We ran binary-encounter-Bethe (BEB) theory on G0W0 levels//ωB97X-D3(BJ) on gaseous TeO2(OH)2 (name: dihydroxodioxotellurium) (remark: not checked against measurements) and found that its total electron-impact ionization cross section at 100 eV is 10.6 Å², its total electron-impact ionization cross section at 200 eV is 9.03 Å², its total electron-impact ionization cross section at 500 eV is 5.60 Å² and its total electron-impact ionization cross section at 1000 eV is 3.47 Å².
We ran binary-encounter-Bethe (BEB) theory on G0W0 levels//ωB97X-D3(BJ) on gaseous MgBr(OH) (name: bromo(hydroxo)magnesium) (remark: not checked against measurements) and found that its total electron-impact ionization cross section at 100 eV is 8.56 Å², its total electron-impact ionization cross section at 200 eV is 6.55 Å², its total electron-impact ionization cross section at 500 eV is 3.75 Å² and its total electron-impact ionization cross section at 1000 eV is 2.25 Å².